Calculated properties

With vdW-DF-C09, we obtain for Bi substituting for Cu (4-fold site) in α-Cu3V2O8 (space group P-1) (1 in 6) a net μ_spin per cell of 2 Bohr magnetons and a maximum local spin moment of 0.439 Bohr magnetons.
With DFT-HSE06, we obtain for a neutral vacant antimony site (VSb) (next to 3 Al and 1 Ga) in monoclinic Al₂Ga₅As₅Sb₂ (space group Cm) (42-site supercell) (remark: doubtful) a net μ_spin per cell of 0.500 Bohr magnetons and a maximum local spin moment of 0.081 Bohr magnetons.
With r²SCAN+rVV10, we obtain for neutral interstitial copper (Cuᵢ) in cubic Co₄ZnMgS₈ (space group F4̄3m) (28-site supercell) (remark: doubtful) a net μ_spin per cell of 0.445 Bohr magnetons and a maximum local spin moment of 0.257 Bohr magnetons.
With DFT-PBEsol, we obtain for molybdenum substituting for mercury (MoHg) in stannite HgCu₂SiTe₄ (space group I4̄2m) (1/4 substitution) (remark: doubtful: the moment doesn't fit the electron count, so bands are partly filled on this k-mesh) a net μ_spin per cell of 1.79 Bohr magnetons and a maximum local spin moment of 1.099 Bohr magnetons.
Calculations on Cu substituting for Zn in Be3ZnSe4 (space group P-43m) (1 in 8) with HSE12 yield a net μ_spin per cell of 1 Bohr magnetons and a maximum local spin moment of 0.451 Bohr magnetons.
With r²SCAN+D3(BJ)-ATM, we obtain for boron substituting for tellurium (BTe) in β-tellurium(VI) oxide (1/8 substitution) a net μ_spin per cell of 1 Bohr magnetons and a maximum local spin moment of 0.368 Bohr magnetons.
Calculations on Si substituting for Ga in In3GaTeSe3 (space group R3m) (1 in 4) with DFT (LDA) (remark: doubtful) yield a net μ_spin per cell of 0.368 Bohr magnetons and a maximum local spin moment of 0.095 Bohr magnetons.
With DFT (LDA), we obtain for ruthenium substituting for selenium (RuSe) (site 1 of 2) in ε-indium(II) selenide (1/16 substitution) (remark: doubtful: the moment doesn't fit the electron count, so bands are partly filled on this k-mesh) a net μ_spin per cell of 1.667 Bohr magnetons and a maximum local spin moment of 1.223 Bohr magnetons.
Calculations on bismuth substituting for hafnium (BiHf) in monoclinic hafnium trisulphide (space group P2₁/m) (1/8 substitution) with DFT (LDA) (remark: doubtful) yield a net μ_spin per cell of 0.170 Bohr magnetons and a maximum local spin moment of 0.016 Bohr magnetons.
With N12, we obtain for iron substituting for manganese (FeMn) in orthorhombic MnMg₃O₄ (space group Cmmm) (1/8 substitution) a net μ_spin per cell of 1 Bohr magnetons and a maximum local spin moment of 4.331 Bohr magnetons.
Calculations on a neutral N vacancy (site 5 of 5) in Ga2B3N5 (space group Cm) (30-atom cell) with rMS-RPBEl yield a net μ_spin per cell of 1 Bohr magnetons and a maximum local spin moment of 0.140 Bohr magnetons.
Calculations on Hf substituting for Cu in triclinic CuWO4 (space group P-1) (1 in 4) with AK13 (remark: not the ground state) yield a net μ_spin per cell of 1 Bohr magnetons and a maximum local spin moment of 0.345 Bohr magnetons.